Calculated properties

Compound; Symmetry; Case; Theory; Remark; Specific surface energy [J/m^2]; expt.
gold (Au); Fm-3m; (111) facet, 18.8 Å thick film; PET-MAD-S 1.6 (machine-learned potential); -; 0.83; Au (Fm-3m): mean surface energy 1.4 J/m² (solid-vapor)
cubic barium fluoride (111); -; 14.4 Å thick film; PBEsol; doubtful: it includes the strain energy of another functional's geometry; 0.32; surface energy 0.28 J/m² ((111) face, cleavage)